First-principles data

* a shorted capacitor of wurtzite Al0.67Sc0.33N (0001) between Pt(111) electrodes, 8 cation planes thick, ordered alloy with zigzag chains of the rarer cation, fcc Pt strained to fit the film, abrupt single-domain model, with Ru in place of the metal of the electrode's first plane at its top interface, polarized toward the top interface: PBEsol on r²SCAN+rVV10 geometries (remark: the same calculation in HSE06 missed its lab check) electron barrier height for polarization directed away from the interface 1.51 eV, E_C − E_F at the interface that the polarisation points towards 1.52 eV, Schottky barrier for holes Φ_Bp (P away from the contact) 1.29 eV, depth of the valence-band maximum below the electrode Fermi level (P toward the interface) 1.28 eV
* NH2/NH-terminated β-Si3N4(0001) (6.0 NH2 nm⁻², 6.0 NH nm⁻²), reaction Fe(CO)5 → Fe(CO)4* + CO (neutral ligand's displacement), lateral cell area of 1.50 nm²: transition-state theory on HSE06-D3(BJ)//r²SCAN+rVV10 (remark: not checked against measurements) log10 of the surface reaction rate constant in s⁻¹, starting from the adsorbed state, at 300 °C -0.7, log10 of the surface reaction rate constant in s⁻¹, starting from the adsorbed state, at 400 °C 1.4